Simulation summary

* CaCu₂Pt₃ (Cmmm): MS2 (remark: doubtful: it includes the strain energy of another functional's geometry) E_f -0.4 eV per atom
* Si2GeSn (P3m1), (11-20) surface, 8.2 Å film, hydrogen-capped: PBEsol ionization potential 4.7 eV